Computed values

1. freestanding (111)-oriented monoclinic HfO2 (P21/c) thin film with a thickness of 5 cation layers, at +3% biaxial strain, bare: r2SCAN+rVV10 (remark: not checked against measurements) σ_xx of the identically strained bulk (x ∥ 7.48 Å in-plane lattice vector, tensile > 0) 11.16 GPa, in-plane normal stress of the equally strained bulk transverse to the 7.48 Å lattice vector (positive in tension) 7.90 GPa, absolute off-diagonal in-plane stress σ_xy of the equally strained bulk crystal (x ∥ 7.48 Å lattice vector) 1.04 GPa, longitudinal surface stress along the 7.48 Å edge of the surface cell (negative if compressive) 3.58 N/m, surface stress σ_s perpendicular to the 7.48 Å cell vector (negative if compressive) 1.92 N/m, magnitude of the surface shear stress along the 7.48 Å cell edge 0.55 N/m